Compound & Space group & Case & Method & Remark & Result \\
\hline
Ir2 Sc4 Zn1 & R3̄m & 193Ir Mössbauer spectrum & r2SCAN meta-GGA & - & Ir quadrupole splitting 0.86 mm/s; V_zz(Ir) 5.59 ×10²¹ V/m²; EFG asymmetry parameter η at the Ir site 0.00 \\
Ni4PtAl & C2/m & - & r2SCAN meta-GGA & - & V_zz(Pt) -8.99 ×10²¹ V/m²; EFG asymmetry parameter η at the Pt site 0.38 \\
Ag1 Ba2 & Pnma & - & r2SCAN meta-GGA & - & DOS at the Fermi level 0.78 per eV per atom \\
Au1 O6 Pt1 Sb1 & C2/c & - & r2SCAN meta-GGA & - & energy above the convex hull 58 meV/atom; atomization energy per atom 3.93 eV/atom; theoretical density 9.04 g cm⁻³; SOC-corrected formation energy -0.755 eV/atom \\
Al1 O4 P1 & P2₁ & - & r2SCAN meta-GGA & signs depend on the cell's orientation & ionic contribution to the clamped EO tensor element r43 0.04 pm/V; ionic contribution to the clamped EO tensor element r41 -0.03 pm/V \\
Pt1 Si2 Ti2 & C2/m & - & r2SCAN meta-GGA & - & V_zz(Pt) -14.4 ×10²¹ V/m²; EFG asymmetry parameter η at the Pt site 0.65 \\
ZrSi2-type HfGe₂(001)/SiO₂(100) (I4̄2d) interface & - & - & r²SCAN+rVV10 & - & interfacial dipole shift -1.03 eV \\
Ag2 F6 Y1 & Immm & - & r2SCAN meta-GGA & - & energy width of the spin-wave spectrum 361 meV; magnon stiffness 35 meV Å²; exchange constant A 0.11 pJ/m \\
Au1 Mg2 Sr8 & C2/m & - & r2SCAN meta-GGA & - & magnitude of the Au quadrupole coupling constant 235 MHz; position of the highest-frequency peak in the gold NQR spectrum 127 MHz \\
C1 Fe2 Hf2 Si2 & C2/m & - & r²SCAN + spin-orbit coupling & - & Hf orbital moment for magnetization along [3 0 2̄] -0.005 μB; Fe orbital moment for magnetization along [3 0 2̄] 0.036 μB; orbital moment μ_L of Hf for b-axis magnetisation -0.004 μB; orbital moment μ_L of Fe for b-axis magnetisation 0.036 μB \\
ThFe4P12 & Im-3 & - & GW (G0W0@r²SCAN) & - & QP weight at the VBM 0.78 \\
Ge4 Pd1 Pt2 & C2/m & - & r2SCAN meta-GGA & - & V_zz(Pt) 10.3 ×10²¹ V/m²; EFG asymmetry parameter η at the Pt site 0.70 \\